We ran r²SCAN+SOC on a (100)-oriented surface of PtTa₅ in C2/m (14.4 Å thick film) and found that its DOS within ~0.2 eV of EF is 0.920 states/eV per atom.
When AlZnPS in R3m is calculated with GGA-PBEsol, the C13 is 45.59 GPa, the C33 is 156.2 GPa, the C44 is 35.97 GPa, the Hill-averaged Poisson ratio is 0.286, the longitudinal sound speed in the polycrystalline material is 6.456 km s⁻¹ and the vt (polycrystal) is 3.532 km s⁻¹.
We ran r2SCAN meta-GGA on NdBi2O4I in P4/mmm and found that its DOS within ~0.4 eV of EF is 0.025 states/eV per atom, its spin polarization around the Fermi energy is 92.42 % and its highest spin moment of any atom is 2.639 μ_B.
When Ba on the Ce site (Ba_Ce) (21-fold site) in NiCeB₄ in I4/mmm (site fraction 1/4) is calculated with PET-OMat-S (machine-learned potential), the substitution energy E_sub is 3.36 eV.
We ran SevenNet-l3i5 (machine-learned potential) on VHf₃N₄ in Pm3̄m (remark: not the ground state) and found that its E_f is -1.59 eV atom⁻¹.
When O on the N site (O_N) in hafnium(III) nitride in P6₃/mmc (site fraction 1/16) is calculated with r2SCAN meta-GGA, the lattice parameter a is 3.168 angstrom, the length of lattice vector c is 10.71 angstrom, the average distance from the impurity site to the 6 nearest atoms is 2.312 angstrom and the relative change in mean atomic volume is 0.059 %.
We ran HSE06 hybrid DFT on a (010)-oriented surface of HgCd₄S₄Se in Imm2 (4.2 Å thick film) and found that its calculated smallest valence-to-conduction band gap at the same k-point is 2.506 eV.
When Zn₃Cs₂S₄ in Ibam is calculated with GW (G0W0 from r²SCAN), the calculated largest eigenvalue gap in the neighborhood of the Fermi level is 4.452 eV and the calculated ε(lowest unoccupied) − ε(highest occupied) is 4.452 eV.
When a two-dimensional structure of titanium(II) chloride in Fmm2 (4 monolayers) is calculated with DFT-LDA, the calculated smallest valence-to-conduction band gap at the same k-point is 1.115 eV.
We ran HSE06 hybrid DFT on Ge substituting for Sb (5-fold site) in CuTi2Sb3 in P-4m2 (1 in 12) and found that its substitution energy E_sub is 0.62 eV.
When a neutral Te vacancy defect (Vac_Te) (site 1 of 2) in In₅Te₆ in C2/m (periodic cell with 33 atoms) is calculated with vdW-DF2, the DOS within ~0.4 eV of EF is 0.359 states/eV per atom.
When Rh substituting for Mo in Mo in Im-3m (1 in 32) is calculated with r2SCAN meta-GGA, the DOS within ~0.4 eV of EF is 0.673 states/eV per atom.